Formula  Symmetry  Functional  Net moment [μB/atom]
RbSrCO3F  P-6m2  PBE  0.00
Au3SrGe  P4/nmm  r2SCAN  0.00